Simulation summary

Calculations on Sc on Ga's site next to a vacancy of Ga in wurtzite GaN in P63mc (charge -1, spin 1, about Cs symmetry, nucleus: Ga with 4 N at 1.92 to 1.94 Å, 1.93 Å from the atom with the most spin, mean of 2 alike) with DD-PBE0 on HSE06 geometries (remark: the isotropic part lacks core polarization) yield a ⁶⁹Ga isotropic hyperfine coupling of -46.2 MHz and a ⁶⁹Ga anisotropic hyperfine parameter b (A∥ = a + 2b) of 1.69 MHz.